| Crystal | Case | Method | Remark | Result |
|---|---|---|---|---|
| CH₃ on the Si-terminated tetragonal MoSi₂(112) surface at an initial Br coverage of 6.5 atoms/nm² | 1.24 nm² cell | rev-vdW-DF2 | the surface itself rearranges; the layer rearranges into a higher form than its reference, and a lower one may exist; the layer has a lower arrangement that the search missed | nearest surface Si distance from adsorbate C 1.88 Å; carbon–hydrogen bond length in the adsorbate 1.10 Å |
| CH₃(ads) on (Co,Si)-terminated CoSi(100) with Cl preadsorbed at 8.5 nm⁻² | 1.17 nm² cell | rev-vdW-DF2 | the surface itself rearranges | nearest surface Si distance from adsorbate C 1.90 Å; longest C-H bond length in the adsorbate 1.10 Å |
| CH₃CCCHCCHCH on the mixed cobalt/silicon-terminated CoSi₂ (110) surface | - | rev-vdW-DF2 | - | nearest surface Si distance from adsorbate C 1.87 Å; nearest surface Co distance from adsorbate C 1.81 Å; maximum C-C bond length within the adsorbate 1.47 Å |